First-principles data

Q: What does r2SCAN meta-GGA give for triclinic Cs₂Al₂P₂O₉ in #2?
A: The lattice constant a is 4.928 Å, the lattice constant b is 7.147 Å and the lattice constant c is 8.082 Å.

Task: estimate the MS-PBEl result for the (110) orthorhombic WPd₄Au surface in #47 (9.1 Å slab).
Answer: density of states within about 0.2 eV of the Fermi level 0.599 states/eV per atom